Simulation summary

## NiGa2O4 (Imma), temperature: 300
Boltzmann equation in r²SCAN+U results
average frequency-normalised phonon broadening at 300 K from r2SCAN+U Boltzmann transport calculations: 1.00 %
κ$_{C}$/(κ$_{P}$ + κ$_{C}$) at T = 300 K (r2SCAN+U phonon BTE): 1.00 %

## CrIr2V3O12 (Imm2), temperature: 300, grain: 50
Boltzmann equation in r²SCAN+U results
average frequency-normalised phonon broadening at 300 K from r2SCAN+U Boltzmann transport calculations: 0.76 %